Computed values

ωB97X-D3(BJ) predicts that gaseous Co(SiH3)(CO)4⁺ (doublet, cation of: tetracarbonyl(silyl)cobalt) has a Co-Si distance of 2.376 Å, a shortest Co-C distance (center to ligand) of 1.867 Å, a longest Co-C distance (center to ligand) of 1.948 Å, a smallest C-Co-C angle of 97 degrees, a largest C-Co-C angle of 154 degrees and a smallest C-Co-Si angle of 80 degrees.

ωB97X-D3(BJ) predicts that gaseous Co(SiH3)(CO)4 (name: tetracarbonyl(silyl)cobalt) has a Co-Si distance of 2.300 Å, a shortest Co-C distance (center to ligand) of 1.791 Å, a longest Co-C distance (center to ligand) of 1.806 Å, a smallest C-Co-C angle of 98 degrees, a largest C-Co-C angle of 118 degrees and a smallest C-Co-Si angle of 82 degrees.